{"compound": "trimethylsilylated amorphous SiO2 (2.1 OSi(CH3)3 nm⁻², 2.1 OH nm⁻²)", "system": "etch step (*O)3Si(OSi(CH3)3) + HF(g) + H2O(g) → (*O)2SiF(OSi(CH3)3) + *OH + H2O(g) (HF breaking the Si-O back bond, with H2O as the proton's relay), Si site, reactant r(Si-O) = 1.59, 1.61, 1.65, 1.65 Å, rupture of the 1.61 Å bond, A_cell = 1.45 nm²", "method": "r2SCAN+rVV10", "remark": "one patch of a glass that a learned potential made; one site of one small amorphous model; the saddle covers only part of the step; so low a frequency is only rough", "lower bound on the wavenumber of the unstable (imaginary) mode at the TS [cm-1]": 199}